DFT results

Task: estimate the DFT (r2SCAN) result for a near-interface N dangling bond with two Si back bonds for Si$_{3}$N$_{4}$ on polar-oriented Al$_{0.25}$Ga$_{0.75}$N (4.8 Å into the amorphous Si3N4 from interface 2, the N face, (000-1), of Al0.25Ga0.75N against Si3N4, total charge +1, reaction: N-H + H on an anion → bare N + H2) (remark: one path at one site in one model; the path dips below its start; not checked against measurements).
Answer: reactant-state energy relative to the separated neutral dangling bond, H$_{2}$ gas molecule and hole at the top of the Al$_{0.25}$Ga$_{0.75}$N valence band -4.23 eV